Computed values

We ran r²SCAN on F at the N position neighboring In at the Ga position in hexagonal GaN and found that its metastable ε(2+/+) − E_v is 1.93 eV and its metastable ε(+/0) − E_v is 1.61 eV. We ran HSE06 on substitutional Bi neighboring interstitial Cl in diamond cubic Si and found that its metastable ε(+/0) − E_v is 0.47 eV and its metastable E_c − ε(+/0) is 0.67 eV. We ran r²SCAN on B19 RhMo(001) (top layer Rh, then Mo) and found that its isotropic surface stress f (tensile positive) is 2.7 N/m. When orthorhombic Nb₅Zr(110) [Cmmm] (top layer Zr, then Nb and, on the other side, top layer Nb, then Nb and Nb) is calculated with r²SCAN, the average surface energy is 2.25 J m-2 and the mean surface stress (f_xx + f_yy)/2 (tension positive) is 2.3 N/m. We ran r²SCAN on MAX-phase InZr₂N(10-11) (top layer a half-occupied layer of N, then In) and found that its outward relaxation of surface N atoms relative to the slab center is -0.30 Å. When the (001) surface of Ge2Te2S [Cmc21] (ending in Te (out of TeS) over Ge and, on the other side, ending in Ge over S (out of TeS) and Te) is calculated with r²SCAN+rVV10, the average surface energy is 0.41 J m-2 and the mean surface stress (f_xx + f_yy)/2 (tension positive) is 0.1 N/m. We ran r²SCAN on rhombohedral AlTi₂N(10-11) [R-3m] (top layer a half-occupied layer of Al, then Ti) and found that its work function is 3.7 eV. When vanadium at the Cu position in hexagonal CuLa₃SiS₇ [P6₃] is calculated with HSE06 (remark: further charges may be stable), the ε(2+/+) − E_v is 0.90 eV and the E_c − ε(2+/+) is 1.77 eV.